When ordered In0.25Al0.75As in #215 is calculated with PBE, the conduction-band effective mass is 0.09 m₀.